DFT results

Calculations on PrZrCl₇ (P2₁/c, no. 14) with r²SCAN+rVV10 yield a cell volume per atom of 29.9 Å^3/atom.